crystal	symmetry	case	theory	result
Bi3Se2Te	P-3m1, no. 164	-	HSE06+D3	formation enthalpy -0.31 eV atom⁻¹
cesium tetrachloroaurate(III)	C2/c, no. 15	(11-3) surface plane	r²SCAN+rVV10	surface energy per unit area 0.19 J/m2